First-principles data

| Compound | Space group | System | Method | Remark | Theoretical band gap [eV] |
|---|---|---|---|---|---|
| BiNNa6 | No. 187 | - | PBE0 | - | 0.49 |
| MgZrO3 | R3c | - | DFT (PBE) | doubtful | 4.72 |
| ClI2PSb2 | No. 26 | at the lattice parameters of Sb2AsClI2 | DFT-LDA | - | 0.42 |
| double perovskite Ba2ScNbO6 | Fm-3m | -1.6% biaxial strain in the (001) plane | HSE06 hybrid DFT | - | 4.23 |